According to DFT-PBE, rhombohedral Ga2PSb (R3m) has a lowest optical phonon at the zone centre (negative if imaginary) of 56.93 cm⁻¹.
At the DFT (LDA) level, trigonal PbGe2 (P-3m1) (remark: without LO-TO splitting) shows a top optical phonon of 256 cm⁻¹.
According to DFT-PBEsol, trigonal MnNiSbI (P3m1) (on the lattice of FeNiSbI) has a density of states within about 0.2 eV of the Fermi level of 0.611 states/eV per atom, a mean Fermi velocity of 3.346 10⁵ m/s, a spin polarisation near the Fermi level of -25.30 % and a largest spin moment on one atom of 2.864 μB.
According to MACE-MPA-0 (machine-learned potential), tetragonal Pt2In3Ga (P-4m2) has an elastic constant C44 of 22.91 GPa, a Poisson's ratio (Hill average) of 0.379, a longitudinal speed of sound in a polycrystal of 3.325 km/s, a transverse speed of sound in a polycrystal of 1.467 km/s and an elastic Debye temperature of 176.9 K.